| Compound | Symmetry | Method | Remark | Result |
|---|---|---|---|---|
| Y2Rh3CuGa4 | P-4m2 | r2SCAN | - | mean Y Bader volume 15.5 Å³; mean Rh Bader volume 22.1 Å³; mean Cu Bader volume 15.1 Å³; mean Ga Bader volume 15.5 Å³ |
| CaRuB4 | Cmmm | r2SCAN | metallic, and in good metals electrons carry most of the heat | K/μ 1.13; longitudinal acoustic velocity 9.31 km/s; transverse speed of sound 5.93 km/s; vm 6.52 km/s; Debye temperature θD 898 K; κph,min 2.5 W m⁻¹ K⁻¹ |
| Tl2MnHf2Se6 | C2/m | r2SCAN+rVV10 shifted to the HSE06 gap | - | long-wavelength limit of the optical refractive index n∞ 2.99; optical dielectric constant 8.93; n at 589 nm 3.71; Δn(λ → ∞) 0.061; birefringence at 589 nm 0.259; absorption threshold for vertical transitions at α = 1 μm⁻¹ 1.84 eV |
| PaTiCl6 | C2/m | r2SCAN+U+rVV10 | - | principal EFG component Vzz at the Ti site -4.93 ×10²¹ V/m²; Ti quadrupolar asymmetry parameter ηQ 0.40; magnitude of the Ti quadrupole coupling constant 29.4 MHz; highest Ti NQR frequency 6.20 MHz |